Crystal	System	Theory	Remark	Result
the reaction BH2OC(CH3)(CHC(CH3)(O))* → acac* + BH2* on Ir(211)	acac: acetylacetonate	harmonic transition-state theory on r2SCAN+rVV10//rev-vdW-DF2	the same calculation in rev-vdW-DF2 missed its lab check on barriers; a bond is so stretched that an adsorbate may be little more than its pieces; the barrier may be far too high, as the path may not begin at the reactant's lowest pose; the saddle is mainly another motion than the bond's breaking; further bonds break past the saddle	log10 k_fwd (s⁻¹) at 200 °C 4.6; log10 k_fwd (s⁻¹) at 300 °C 6.0; log10 k_fwd (s⁻¹) at 400 °C 6.9
surface step CHC(O)CHCC(C)CC* + O* → CCC(C)CCHC(C)O* + OH* on the (10-11) face of ruthenium	-	harmonic transition-state theory on RPBE//rev-vdW-DF2	-	log10 of the forward rate coefficient in s⁻¹ per surface site at 200 °C, for unit coverages of the reactants -3.6; log10 of the forward rate coefficient in s⁻¹ per surface site at 300 °C, for unit coverages of the reactants -0.7; log10 of the forward rate coefficient in s⁻¹ per surface site at 400 °C, for unit coverages of the reactants 1.4; log10 of the reverse reaction rate per site in s⁻¹ at unit coverages and 300 °C -1.0
the reaction Co(CH3CH(CH2)CH3)Cl* → Co(CH3C(CH2)CH3)Cl* + H* on Al/Co-terminated CoAl(110)	-	harmonic transition-state theory on optB88-vdW//rev-vdW-DF2	the same calculation in rev-vdW-DF2 missed its lab check on barriers; the program warned about an electronic state; the barrier may be too low, as DFT didn't follow the whole path; the saddle is mainly another motion than the bond's breaking	log10 k_fwd (s⁻¹) at 200 °C 10.2; log10 k_fwd (s⁻¹) at 300 °C 10.7; log10 k_fwd (s⁻¹) at 400 °C 11.1
reaction cod* → cyclo[CCH2CH2CHCHCH2CH2CH]* + H* on Rh(211)	cod: 1,5-cyclooctadiene	harmonic transition-state theory on r2SCAN+rVV10//rev-vdW-DF2	the same calculation in rev-vdW-DF2 missed its lab check on barriers; the slab's lower magnetic state isn't used	log10 k_fwd (s⁻¹) at 200 °C 9.8; log10 k_fwd (s⁻¹) at 300 °C 10.3; log10 k_fwd (s⁻¹) at 400 °C 10.6; log10 of the reverse reaction rate per site in s⁻¹ at unit coverages and 300 °C 6.2; log10 of the fraction of gas-phase collisions with the surface that lead to reaction at 300 °C 0.0
surface step CH2C(O)O* + O* → CHC(O)O* + OH* on the (321) face of molybdenum	-	harmonic transition-state theory on r2SCAN+rVV10//rev-vdW-DF2	the same calculation in rev-vdW-DF2 missed its lab check on barriers	log10 of the forward rate coefficient in s⁻¹ per surface site at 200 °C, for unit coverages of the reactants 0.1; log10 of the forward rate coefficient in s⁻¹ per surface site at 300 °C, for unit coverages of the reactants 2.4; log10 of the forward rate coefficient in s⁻¹ per surface site at 400 °C, for unit coverages of the reactants 3.9; log10 of the reverse reaction rate per site in s⁻¹ at unit coverages and 300 °C 5.1